Computed values

[GGA-PBEsol] Cd3Zn3S2Se4 in Pm, +1.6% biaxial strain in the (001) plane, other dimensions held: calculated energy band gap = 0.64 eV
[GGA-PBEsol] MgPb2S2Se in I4mm: electron effective mass m* = 0.17 m_e
[HSE06+D3] SOCl2 in P2_1/c, monoclinic (remark: doubtful): direction-averaged hole mass mh (harmonic mean) = 6.118 m_e
[r2SCAN+D3(BJ)] AuPO2 in Pm, monoclinic: formation enthalpy = -1.24 eV atom⁻¹
[GGA-PBEsol] rutile TaO2 in P42/mnm, +0.75% uniaxial strain along [100]: DOS within ~0.2 eV of EF = 0.398 states/eV per atom, strain energy = 0.290 meV per atom, longitudinal stress in uniaxial tension (+) or compression (−) = 1.113 GPa
[r²SCAN] Ta4CoFe3 in P4/mmm: transverse acoustic velocity vT in polycrystalline form = 2.355 km/s, Debye temperature from elastic constants = 323.9 K
[HSE] K4Li2AlGaP4 in I222, orthorhombic, (001) biaxial strain, ε = -1.5%: distance from Ga to its farthest first-shell neighbor = 2.431 Å, relative change in the (001) interplanar spacing = 1.293 %
[GGA-PBEsol] LiScSe2 in P3m1, trigonal: calculated energy band gap = 1.27 eV
[PBEsol+DMFT] CoNi5 in Cmmm, orthorhombic: max. long-lived d moment (PM state) = 1.313 μB, largest instantaneous d-electron local moment = 1.760 μB, quasiparticle mass enhancement 1/Z = 2.552
[PBE0] Ag3PTe2S2 in Pc, monoclinic: calculated Eg^dir = 2.442 eV
[LDA] rock-salt TiN in Fm-3m, cubic: calculated energy band gap = 0.00 eV [expt.: band gap = 0 eV (rock-salt (B1), a metal, no gap)]
[HSE] stannite Ag2ZnGeS4: calculated Eg^dir = 1.753 eV [expt.: band gap = 2.5 eV (tetragonal)]
[HSE] Cs2Na2HfTe4 in C222, orthorhombic: formation enthalpy = -1.13 eV atom⁻¹
[PBEsol+U] PdCoO2 delafossite, -1% axial strain in the [0001] direction: DOS within ~0.2 eV of EF = 0.117 states/eV per atom, strain energy = 1.640 meV per atom, longitudinal stress in uniaxial tension (+) or compression (−) = -5.264 GPa
[GGA-PBEsol] Pt4Ni5 in I4/m, tetragonal: magnetization M = 0.50 μB/atom
[MACE-MPA-0 (machine-learned potential)] Hf3PdSi3 in C2/m, monoclinic: formation enthalpy = -0.85 eV atom⁻¹